Calculated properties

Within PBEsol, tetragonal ordered InP0.2As0.8(001) surface (space group I4/mmm, tetragonal) (thickness t = 14.0 Å) is found to have an E_surf of 0.4 J/m2.
The (10-10) surface of CsKNa2Te2 (space group P-3m1) (18.5 Å film) was studied in mBEEF (remark: doubtful: it includes the strain energy of another functional's geometry), where its E_surf equals 0.5 J/m2.